Relaxed structures from a DFT study of N on As's site at the Ga core of the Lomer edge dislocation in GaAs (F-43m)

They can include metastable forms and reference structures, such as a clean host or a free molecule. Learned potentials proposed many of the starting structures, and made any amorphous part.

The defect in the dipole's cell (As279Ga280N, charge +2), relaxed in r2SCAN:
560
Lattice="19.9079 -20.1493 -2.0116 19.9108 20.1493 1.9971 0 0 16.0337" pbc="T T T"
As 10.615 -5.338 -0.112
Ga 19.944 -17.998 -0.007
As 22.043 -16.564 -0.009
As 18.069 -16.504 -0.008
Ga 24.434 -12.286 -0.007
Ga 20.436 -12.247 -0.009
Ga 16.521 -12.111 -0.02
Ga 12.631 -11.974 -0.009
As 26.51 -10.883 -0.009
As 22.453 -10.815 -0.009
As 10.615 -10.673 -0.003
As 18.525 -10.749 -0.009
As 14.61 -10.633 -0.035
Ga 8.653 -6.68 -0.007
Ga 12.577 -6.68 -0.008
Ga 16.509 -6.571 -0.003
Ga 20.377 -6.481 -0.007
Ga 24.382 -6.468 -0.009
Ga 28.47 -6.375 -0.011
Ga 32.581 -6.375 -0.012
As 6.727 -5.245 0.006
As 14.502 -5.245 0.004
As 18.361 -5.042 -0.003
As 22.321 -5.028 -0.008
As 26.358 -4.973 -0.01
As 34.692 -4.974 -0.012
As 30.525 -4.852 -0.011
Ga 9.406 -1.271 0.002
Ga 11.825 -1.271 0.002
Ga 5.534 -0.827 0.01
Ga 15.695 -0.826 0.005
Ga 1.528 -0.744 0
Ga 19.703 -0.743 -0.006
Ga 23.733 -0.698 -0.009
Ga 37.317 -0.698 -0.014
Ga 27.822 -0.618 -0.011
Ga 33.23 -0.618 -0.013
As 19.547 -19.396 1.998
Ga 18.281 -15.079 1.991
Ga 22.256 -15.14 1.995
As 20.327 -13.669 1.995
As 24.355 -13.75 1.994
As 16.465 -13.495 1.988
Ga 18.534 -9.361 1.998
Ga 22.46 -9.369 1.995
Ga 26.503 -9.39 1.994
Ga 30.525 -9.395 1.992
Ga 10.615 -9.334 2.001
Ga 14.62 -9.323 1.993
As 8.615 -8.007 2.001
As 12.614 -8.007 1.999
As 16.58 -7.935 2
As 20.475 -7.903 1.997
As 24.466 -7.929 1.994
As 28.512 -7.872 1.993
Ga 10.615 -4.035 1.958
Ga 6.826 -3.872 2.002
Ga 14.405 -3.872 2
Ga 18.177 -3.628 1.999
Ga 22.14 -3.597 1.996
Ga 26.226 -3.517 1.994
Ga 34.825 -3.518 1.992
Ga 30.526 -3.358 1.993
As 8.783 -2.532 2
As 12.447 -2.533 2
As 5.11 -2.22 2.006
As 16.121 -2.22 2.002
As 20.057 -2.145 1.998
As 24.063 -2.115 1.996
As 36.987 -2.115 1.991
As 28.225 -2.019 1.994
As 32.826 -2.019 1.992
Ga 8.198 1.894 2.002
Ga 13.033 1.894 1.999
Ga 4.052 2.099 2.005
Ga 17.18 2.099 1.999
Ga 21.196 2.151 1.996
Ga 25.131 2.208 1.995
Ga 35.921 2.21 1.99
Ga 28.793 2.685 1.994
Ga 32.259 2.684 1.993
As 10.615 3.102 1.999
As 6.252 3.45 1.994
As 14.979 3.449 1.992
As 19.096 3.585 1.997
As 23.071 3.644 1.996
As 26.77 3.936 1.994
As 34.281 3.937 1.992
As 30.526 4.281 1.994
Ga 8.601 7.726 2.004
Ga 12.632 7.726 2.003
Ga 16.707 7.862 2.001
Ga 20.706 7.902 1.996
Ga 24.62 8.037 1.981
Ga 28.51 8.175 1.99
As 10.616 9.247 2.001
As 14.631 9.266 2
As 18.688 9.333 1.998
As 22.616 9.4 1.993
As 26.531 9.515 1.965
Ga 24.632 13.578 1.998
Ga 16.76 13.68 1.999
Ga 20.764 13.667 1.998
As 18.82 15.121 1.998
As 22.779 15.107 2
Ga 19.94 -17.991 4.001
As 22.042 -16.562 4
As 18.065 -16.493 4.001
Ga 24.437 -12.288 3.995
Ga 20.441 -12.248 4
Ga 16.538 -12.132 4.002
Ga 12.632 -11.976 4.003
As 26.512 -10.883 3.996
As 18.531 -10.753 4.001
As 22.457 -10.817 3.997
As 10.615 -10.673 4.004
As 14.631 -10.664 4.002
Ga 8.637 -6.669 4.005
Ga 12.593 -6.668 4.003
Ga 16.507 -6.566 4.002
Ga 20.378 -6.479 4
Ga 24.384 -6.468 3.998
Ga 28.47 -6.374 3.997
Ga 32.58 -6.375 3.996
As 10.614 -5.35 4.004
As 6.723 -5.23 4.005
As 14.508 -5.23 4.003
As 18.363 -5.041 4.001
As 22.323 -5.028 4
As 26.359 -4.973 3.998
As 34.691 -4.974 3.996
As 30.525 -4.852 3.997
Ga 9.399 -1.248 4.004
Ga 11.831 -1.249 4.004
Ga 5.542 -0.824 4.006
Ga 15.688 -0.823 4.002
Ga 1.528 -0.738 4.008
Ga 19.703 -0.738 4.002
Ga 23.734 -0.695 4
Ga 37.316 -0.695 3.995
Ga 27.822 -0.616 3.999
Ga 33.229 -0.616 3.997
As 7.75 0.514 4.005
As 13.48 0.514 4.003
As 3.672 0.695 4.008
As 17.558 0.695 4.001
As 21.592 0.753 4.002
As 25.625 0.822 4.001
As 35.427 0.824 3.995
As 29.282 1.35 3.999
As 31.769 1.35 3.998
Ga 10.616 4.638 4.004
Ga 6.414 4.895 4.005
Ga 14.818 4.895 4.002
Ga 18.884 5.009 4
Ga 22.86 5.069 3.995
Ga 26.68 5.311 3.997
Ga 34.372 5.312 3.994
Ga 30.526 5.585 3.995
As 8.583 6.211 4.004
As 12.649 6.211 4.003
As 16.785 6.399 4.002
As 20.814 6.479 4
As 24.676 6.653 3.988
As 28.515 6.844 3.995
As 32.537 6.845 3.994
Ga 14.639 10.758 4.003
Ga 18.682 10.779 4.002
Ga 22.607 10.788 4
Ga 26.521 10.825 3.993
As 16.676 12.22 4.003
As 20.666 12.246 4.001
As 24.561 12.214 4.001
As 12.63 12.277 4.003
Ga 22.964 16.521 4.003
Ga 19.002 16.552 4.002
As 21.084 18.004 4.002
As 19.548 -19.397 6.004
Ga 18.28 -15.078 6.01
Ga 22.254 -15.137 6.003
As 20.325 -13.668 6.005
As 24.347 -13.739 6.002
As 16.464 -13.494 6.017
Ga 18.535 -9.362 6.006
Ga 22.461 -9.371 6.002
Ga 26.503 -9.391 6.001
Ga 30.525 -9.396 5.999
Ga 10.615 -9.334 6.006
Ga 14.62 -9.323 6.012
As 8.615 -8.008 6.009
As 12.614 -8.007 6.007
As 16.58 -7.935 6.004
As 20.475 -7.903 6.003
As 24.466 -7.929 6.002
As 28.512 -7.873 6.001
Ga 10.615 -4.035 6.05
Ga 6.826 -3.872 6.008
Ga 14.405 -3.872 6.007
Ga 18.177 -3.628 6.003
Ga 22.14 -3.597 6.004
Ga 26.226 -3.518 6.002
Ga 34.825 -3.519 6
Ga 30.526 -3.358 6.001
As 8.783 -2.532 6.009
As 12.447 -2.533 6.009
As 5.11 -2.22 6.007
As 16.121 -2.22 6.003
As 20.057 -2.146 6.004
As 24.063 -2.115 6.004
As 36.987 -2.115 5.999
As 28.225 -2.02 6.002
As 32.826 -2.02 6
Ga 8.198 1.895 6.009
Ga 13.033 1.895 6.006
Ga 4.051 2.1 6.009
Ga 17.181 2.1 6.003
Ga 21.2 2.158 6.004
Ga 25.131 2.212 6.004
Ga 35.921 2.214 5.999
Ga 28.794 2.69 6.002
Ga 32.259 2.69 6.001
As 10.615 3.103 6.009
As 14.98 3.45 6.014
As 6.251 3.451 6.017
As 19.097 3.587 6.005
As 23.075 3.655 6.005
As 26.77 3.941 6.002
As 34.281 3.942 6
As 30.526 4.289 6.001
Ga 8.602 7.726 6.005
Ga 12.631 7.726 6.004
Ga 16.704 7.861 6.003
Ga 20.701 7.901 6.004
Ga 24.603 8.016 6.003
Ga 28.509 8.173 6.002
As 10.616 9.247 6.006
As 14.629 9.266 6.005
As 18.684 9.331 6.005
As 22.61 9.396 6.003
As 26.509 9.484 6.002
Ga 24.635 13.583 6.003
Ga 16.758 13.68 6.007
Ga 20.763 13.669 6.005
As 18.818 15.122 6.006
As 22.778 15.108 6.004
Ga 19.943 -17.997 8.008
As 22.043 -16.561 8.007
As 18.069 -16.502 8.009
Ga 24.433 -12.283 8.007
Ga 20.436 -12.247 8.01
Ga 16.521 -12.111 8.025
Ga 12.631 -11.974 8.015
As 26.51 -10.882 8.006
As 22.452 -10.814 8.009
As 10.615 -10.672 8.011
As 18.525 -10.749 8.012
As 14.609 -10.633 8.04
Ga 8.653 -6.681 8.017
Ga 12.578 -6.68 8.015
Ga 16.509 -6.571 8.007
Ga 20.377 -6.482 8.007
Ga 24.383 -6.469 8.006
Ga 28.47 -6.375 8.005
Ga 32.581 -6.376 8.004
As 6.727 -5.245 8.004
As 14.503 -5.245 8.002
As 18.361 -5.042 8.005
As 22.322 -5.029 8.008
As 26.358 -4.974 8.006
As 34.692 -4.974 8.004
As 30.525 -4.853 8.005
Ga 9.406 -1.27 8.006
Ga 11.825 -1.271 8.006
Ga 5.534 -0.826 8.003
Ga 15.696 -0.826 7.998
Ga 1.527 -0.742 8.014
Ga 19.704 -0.742 8.007
Ga 23.733 -0.697 8.008
Ga 37.317 -0.697 8.003
Ga 27.822 -0.617 8.006
Ga 33.229 -0.616 8.004
As 7.754 0.49 8.022
As 13.476 0.49 8.02
As 3.671 0.696 8.014
As 17.559 0.697 8.008
As 21.591 0.752 8.008
As 25.624 0.822 8.008
As 35.427 0.823 8.002
As 29.282 1.349 8.004
As 31.769 1.35 8.004
Ga 10.616 4.655 7.997
Ga 6.406 4.916 8.008
Ga 14.826 4.916 8.005
Ga 18.886 5.012 8.008
Ga 22.861 5.07 8.013
Ga 26.68 5.311 8.008
Ga 34.371 5.312 8.006
Ga 30.526 5.586 8.007
As 8.581 6.221 8.01
As 12.651 6.22 8.009
As 16.793 6.41 8.01
As 20.816 6.481 8.01
As 24.677 6.654 8.018
As 28.515 6.844 8.009
As 32.536 6.846 8.007
Ga 14.639 10.757 8.01
Ga 18.681 10.777 8.009
Ga 22.606 10.787 8.008
Ga 26.521 10.825 8.012
As 16.675 12.219 8.011
As 20.665 12.245 8.008
As 24.561 12.214 8.005
As 12.63 12.276 8.011
Ga 22.964 16.52 8.006
Ga 19.001 16.552 8.01
As 21.084 18.003 8.008
As 10.615 -5.339 8.12
As 19.542 -19.396 10.013
Ga 18.286 -15.086 10.013
Ga 22.257 -15.139 10.013
As 20.327 -13.67 10.013
As 24.35 -13.741 10.012
As 16.468 -13.507 10.016
Ga 18.525 -9.361 10.017
Ga 22.454 -9.367 10.013
Ga 26.5 -9.39 10.011
Ga 30.525 -9.395 10.01
Ga 10.615 -9.336 10.01
As 16.568 -7.93 10.015
As 20.464 -7.9 10.014
As 24.461 -7.929 10.011
As 28.51 -7.873 10.01
Ga 6.787 -3.906 10.016
Ga 14.444 -3.906 10.015
Ga 18.176 -3.639 10.01
Ga 22.137 -3.6 10.012
Ga 26.224 -3.519 10.01
Ga 34.827 -3.52 10.008
Ga 30.526 -3.36 10.009
As 8.852 -2.68 9.995
As 12.378 -2.681 9.995
As 5.11 -2.219 10.007
As 16.12 -2.219 10.002
As 20.052 -2.149 10.012
As 24.06 -2.117 10.012
As 36.99 -2.117 10.007
As 28.224 -2.021 10.01
As 32.827 -2.021 10.008
Ga 8.205 1.936 9.964
Ga 13.026 1.935 9.962
Ga 4.053 2.105 10.009
Ga 17.178 2.105 10.003
Ga 21.196 2.152 10.011
Ga 25.131 2.209 10.013
Ga 35.92 2.21 10.007
Ga 28.793 2.685 10.009
Ga 32.259 2.685 10.008
As 10.615 3.129 10.009
As 6.249 3.471 10.014
As 14.981 3.47 10.011
As 19.096 3.588 10.013
As 23.071 3.646 10.013
As 26.77 3.937 10.01
As 34.281 3.938 10.008
As 30.526 4.282 10.008
Ga 8.602 7.729 10.014
Ga 12.631 7.729 10.013
Ga 16.707 7.865 10.015
Ga 20.706 7.902 10.015
Ga 24.62 8.038 10.026
Ga 28.51 8.175 10.014
As 10.616 9.249 10.016
As 14.631 9.267 10.015
As 18.689 9.334 10.016
As 22.616 9.4 10.014
As 26.531 9.515 10.04
Ga 24.633 13.578 10.008
Ga 16.76 13.679 10.015
Ga 20.764 13.667 10.012
As 18.82 15.121 10.013
As 22.779 15.106 10.008
Ga 14.583 -9.276 10.054
As 8.666 -7.941 10.069
As 12.563 -7.94 10.067
Ga 10.615 -4.288 10.357
Ga 19.943 -17.997 12.019
As 22.043 -16.561 12.018
As 18.069 -16.503 12.018
Ga 24.435 -12.284 12.017
Ga 20.439 -12.249 12.018
Ga 16.536 -12.13 12.019
Ga 12.624 -11.98 12.02
As 26.51 -10.882 12.015
As 18.529 -10.753 12.019
As 22.453 -10.815 12.016
As 10.615 -10.67 12.021
As 14.622 -10.666 12.019
Ga 16.439 -6.578 12.019
Ga 8.931 -6.495 12.022
Ga 12.298 -6.494 12.02
Ga 20.343 -6.479 12.017
Ga 24.37 -6.469 12.015
Ga 28.466 -6.376 12.014
Ga 32.584 -6.376 12.013
N 10.615 -5.405 12.021
As 6.829 -5.251 12.022
As 14.401 -5.252 12.02
As 18.306 -5.045 12.018
As 22.299 -5.03 12.017
As 26.35 -4.974 12.015
As 34.7 -4.975 12.013
As 30.525 -4.854 12.014
Ga 8.716 -1.485 12.021
Ga 12.514 -1.485 12.021
Ga 5.458 -0.842 12.023
Ga 15.773 -0.842 12.019
Ga 1.513 -0.746 12.024
Ga 19.718 -0.746 12.017
Ga 23.736 -0.698 12.016
Ga 37.314 -0.697 12.011
Ga 27.823 -0.618 12.014
Ga 33.228 -0.618 12.012
As 7.69 0.621 12.022
As 13.541 0.621 12.02
As 3.643 0.717 12.024
As 17.587 0.717 12.018
As 21.597 0.753 12.017
As 25.626 0.821 12.016
As 35.425 0.822 12.011
As 29.283 1.347 12.013
As 31.768 1.348 12.012
Ga 10.616 4.66 12.021
Ga 6.412 4.916 12.023
Ga 14.82 4.915 12.02
Ga 18.883 5.01 12.018
Ga 22.856 5.062 12.017
Ga 26.681 5.307 12.016
Ga 34.371 5.308 12.013
Ga 30.526 5.578 12.013
As 8.582 6.223 12.022
As 12.65 6.223 12.02
As 16.79 6.408 12.019
As 20.814 6.478 12.018
As 24.672 6.641 12.017
As 28.517 6.838 12.015
As 32.534 6.839 12.013
Ga 14.641 10.759 12.02
Ga 18.688 10.78 12.02
Ga 22.616 10.788 12.019
As 16.68 12.22 12.02
As 20.676 12.248 12.019
As 24.573 12.219 12.016
As 12.631 12.276 12.02
Ga 19.005 16.549 12.018
Ga 22.965 16.51 12.013
As 21.089 18 12.016
Ga 26.558 10.871 12.054
Ga 10.615 -4.288 13.684
As 19.549 -19.4 14.022
Ga 18.285 -15.086 14.022
Ga 22.255 -15.138 14.023
As 20.326 -13.67 14.022
As 24.347 -13.739 14.021
As 16.468 -13.507 14.022
Ga 18.526 -9.361 14.02
Ga 22.455 -9.369 14.02
Ga 26.5 -9.391 14.02
Ga 30.525 -9.395 14.019
Ga 10.615 -9.336 14.032
Ga 14.583 -9.276 13.985
As 8.666 -7.941 13.975
As 12.563 -7.94 13.973
As 16.568 -7.93 14.023
As 20.465 -7.901 14.021
As 24.461 -7.929 14.02
As 28.51 -7.873 14.019
Ga 6.787 -3.907 14.027
Ga 14.443 -3.906 14.025
Ga 18.176 -3.639 14.025
Ga 22.136 -3.6 14.021
Ga 26.223 -3.519 14.019
Ga 34.827 -3.52 14.017
Ga 30.526 -3.36 14.018
As 8.852 -2.68 14.046
As 12.378 -2.68 14.046
As 5.11 -2.219 14.039
As 16.12 -2.219 14.035
As 20.052 -2.15 14.022
As 24.059 -2.117 14.02
As 36.99 -2.117 14.015
As 28.224 -2.021 14.019
As 32.827 -2.021 14.016
Ga 4.053 2.104 14.039
Ga 17.178 2.105 14.033
Ga 21.196 2.151 14.023
Ga 25.13 2.208 14.021
Ga 35.921 2.209 14.015
Ga 28.793 2.684 14.018
Ga 32.259 2.683 14.018
As 10.615 3.129 14.033
As 6.25 3.471 14.03
As 14.981 3.47 14.028
As 19.096 3.588 14.023
As 23.072 3.645 14.022
As 26.771 3.935 14.019
As 34.28 3.936 14.017
As 30.526 4.28 14.018
Ga 8.602 7.729 14.029
Ga 12.631 7.729 14.028
Ga 16.706 7.864 14.024
Ga 20.702 7.899 14.022
Ga 24.605 8.018 14.02
Ga 28.517 8.169 14.019
As 10.616 9.249 14.026
As 14.63 9.267 14.024
As 18.687 9.333 14.023
As 22.612 9.396 14.02
As 26.518 9.482 14.02
Ga 24.702 13.571 14.02
Ga 16.773 13.679 14.024
Ga 20.798 13.67 14.022
As 18.842 15.119 14.022
As 22.835 15.103 14.021
Ga 8.205 1.936 14.08
Ga 13.026 1.935 14.077
As 7.755 0.489 16.022
As 13.475 0.49 16.02
As 3.671 0.696 16.034
As 17.559 0.696 16.028
As 21.59 0.75 16.025
As 25.624 0.82 16.025
As 35.427 0.821 16.019
As 29.283 1.347 16.023
As 31.769 1.347 16.022
Ga 10.616 4.654 16.045
Ga 6.407 4.916 16.038
Ga 14.825 4.915 16.035
Ga 18.885 5.011 16.028
Ga 22.856 5.062 16.026
Ga 26.681 5.307 16.023
Ga 34.371 5.308 16.02
Ga 30.526 5.578 16.023
As 8.581 6.22 16.033
As 12.651 6.22 16.032
As 16.793 6.409 16.029
As 20.815 6.478 16.026
As 24.673 6.641 16.023
As 28.517 6.838 16.023
As 32.534 6.839 16.021
Ga 14.641 10.758 16.029
Ga 18.687 10.779 16.027
Ga 22.616 10.788 16.022
Ga 26.558 10.872 15.985
As 16.68 12.22 16.028
As 20.676 12.248 16.025
As 24.573 12.219 16.024
As 12.631 12.276 16.029
Ga 19.005 16.549 16.027
Ga 22.966 16.51 16.028
As 21.09 17.999 16.026
